DFT results

Calculations on the SnS-type PbS monolayer (polar input structure, geometry optimized) with r2SCAN+rVV10 (remark: not checked against measurements; it has no polar well) yield a lattice constant along the armchair axis of 4.196 Å, a lattice constant along the zigzag axis of 4.196 Å, a thickness between its outer atomic planes of 2.88 Å and a polar displacement of the metals along the armchair axis of -0.001 Å.